{"compound": "clean Mo(110) vs. a-Si3N4, σ(NH2) = 4.3 nm⁻², σ(NH) = 4.3 nm⁻²", "system": "initial uptake of Mo(C6H6)2 after the inhibitor bis(dimethylamino)dimethylsilane (100 Pa; a full layer wherever it stays), precursor at 10 Pa", "method": "transition-state theory on rev-vdW-DF2//r²SCAN+rVV10 (no better than guessing on published processes)", "remark": "this method missed its lab check on sticking probabilities; first steps on ideal surfaces, not a film's selectivity; one patch of a glass that a learned potential made; the limits are for a further step that takes 1 s or no time; the slab has a lower form; this approach missed its lab check on selectivity; uptake on Mo(110) may be too high; uptake on Si3N4 may be too low", "lower limit of log10 of the uptake rate on Mo(110) over that on Si3N4 (150 °C)": -1.1, "lower limit of log10 of the uptake rate on Mo(110) over that on Si3N4 (250 °C)": -0.8, "lower limit of log10 of the uptake rate on Mo(110) over that on Si3N4 (350 °C)": -0.6, "upper limit of log10 of the uptake rate on Mo(110) over that on Si3N4 (150 °C)": 2.5, "upper limit of log10 of the uptake rate on Mo(110) over that on Si3N4 (250 °C)": 1.9, "upper limit of log10 of the uptake rate on Mo(110) over that on Si3N4 (350 °C)": 1.6}